First-principles data

| formula | symmetry | case | theory | remark | result |
|---|---|---|---|---|---|
| tetragonal MoHfSe5 | No. 107 | under 1 GPa pressure | DFT (PBEsol) | - | lattice constant a 6.705 Å; lattice constant c 12.03 Å; density 4.112 g/cm³; mean distance to the nearest neighbour 2.381 Å; shortest distance from Se to its first shell of neighbours 2.319 Å; longest distance from Se to its first shell of neighbours 2.509 Å |
| tetragonal Cd2CuMn | No. 123 | (001)-plane biaxial strain: -2.4% | DFT (PBE) | - | lattice constant a 3.021 Å; lattice constant c 7.525 Å; density 8.300 g/cm³; mean distance to the nearest neighbour 2.819 Å; shortest distance from Mn to its first shell of neighbours 2.904 Å; longest distance from Mn to its first shell of neighbours 3.021 Å |
| rhombohedral PdBa4O6 | No. 167 | under biaxial strain of +2.4% in the (10-10) plane, other dimensions fixed | LAK | doubtful | mean electron mass 2.43 m_e |
| orthorhombic ordered In0.75Al0.25P | No. 24 | - | DFT (PBEsol) | - | volume 24.0 Å³/atom |